Simulation summary

Q: What does rev-vdW-DF2 give for W_3 cluster on α-cristobalite SiO2(101) functionalized with Cl at 4.9 per nm² (without surface reaction) (remark: the same calculation in r2SCAN+rVV10 missed its lab check; rests on an intact structure that is metastable against reacting with the surface)?
A: The energy of the heaped or upright form less the flat-lying form is -0.24 eV.

Task: estimate the r2SCAN+rVV10 result for Al_6 on TiN(111) with the next N plane completely substituted by NH groups (without surface reaction) (remark: this method missed its lab check; an idealized termination).
Answer: energy of the heaped or upright form less the flat-lying form -2.26 eV

Q: What does rev-vdW-DF2 give for Sb3 cluster adsorbed on the clean (-111) surface of monoclinic HfO2 (without surface reaction) (remark: the same calculation in r2SCAN+rVV10 missed its lab check; the heaped form may be barely stable, or a saddle)?
A: The energy of the heaped or upright form less the flat-lying form is 1.00 eV.

Q: What does PBEsol give for W_3 supported on hydroxylated α-Al2O3 (0001) with 15.3 bridging OH/nm² (without surface reaction) (remark: the same calculation in r2SCAN+rVV10 missed its lab check; rests on an intact structure that is metastable against reacting with the surface; the flat form isn't level)?
A: The energy of the heaped or upright form less the flat-lying form is -0.05 eV.